First-principles data

HgBaSbP [P4/nmm, no. 129] | r2SCAN+rVV10 | calculated band gap: 0.00 eV